Formula, Space group, System, measured, Functional, Remark, Result
SrSe, R3m, on the lattice of SrS, "unstrained SrSe (NaCl type, Fm-3m): smallest direct gap 4.47 eV (single crystal, 2 K, direct gap at X point)", PBEsol, -, computed Eg^dir 2.519 eV
Sr2IrZn, R3m, -, -, PBEsol, without LO-TO splitting, ω_max(Γ) 215 cm^-1
Ti3Ru, #123, -, -, HSE12s+SOC, -, computed electronic band gap 0.00 eV
LaAg2Zn, #166, -, -, LAK, -, N(E) within ~0.2 eV of EF 0.733 states/eV per atom; mean magnitude of the group velocity on the Fermi surface 4.584 10⁵ m/s